r2SCAN gives Cu<sub>2</sub>Pt<sub>8</sub>Rh<sub>3</sub> [P-1, triclinic] a total magnetic moment per atom of 0.00 Bohr magnetons per atom.
r2SCAN predicts that TlCs<sub>2</sub>F<sub>6</sub> [Fm-3m, cubic] has a total magnetic moment per atom of 0.11 Bohr magnetons per atom.